At the r²SCAN level, LiGe2N3 (Cmc21) shows a static dielectric constant of 9.

According to r²SCAN, CuAu3S2 (P-1) has a static dielectric constant of 10.

According to r²SCAN, CoBC4N4 (C2/c) has a static dielectric constant of 18.

According to r2SCAN+rVV10, Zn4Te3S (P-43m) has a static dielectric constant of 10.

At the HSE06 level, natroxalate (Na2C2O4) shows a static dielectric constant of 6.

At the PBEsol+U level, spinel CdCr2S4 (Fd-3m) shows a static dielectric constant of 12. When CdCr2S4 (Fd-3m) is measured, the static permittivity is 9.79 (spinel, 300 K).

According to r2SCAN+rVV10, ScC2O4Br3 (C2/m) has a static dielectric constant of 5.

According to GGA-PBEsol, GdNbO4 (C2/c) has a static dielectric constant of 22.

At the PBEsol+U level, Al2VO3(OH)3 (P212121) shows a static dielectric constant of 12.

According to r2SCAN+rVV10, Li4BN2(N3) (P4/mmm) has a static dielectric constant of 6.

At the r2SCAN+rVV10 level, TaI3Br2 (P63/mmc) shows a static dielectric constant of 5.

At the r2SCAN+rVV10 level, Pb2ThO4 (P4/nmm) shows a static dielectric constant of 17.